compound	symmetry	system	functional	remark	dρ_0/dc (c → 0) [μΩ cm per at.%]
CoSi2	Fm-3m	off-center H on Co's site	r2SCAN + defect scattering theory	not checked against measurements	11.8